Calculated properties

With AM05, we obtain for HfSiC2 (Pmc21) (-3.6% biaxial strain in the (001) plane) a mean atomic volume of 12.3 Å³/atom.
Calculations on Ag2AsS3 (Imm2) (-3% biaxial strain in the (100) plane) with DFT-LDA (remark: doubtful) yield a ΔE vs. the undeformed cell of 11.28 meV/atom.
With HSE06+D3(BJ), we obtain for CuGaSTe (P-3m1) a lowest zone-centre optic mode frequency (negative when imaginary) of 14.15 1/cm.
With SevenNet-0 (machine-learned potential), we obtain for NbNi2 (Cmcm) (+1.6% biaxial strain in the (001) plane) a mean atomic volume of 13.2 Å³/atom.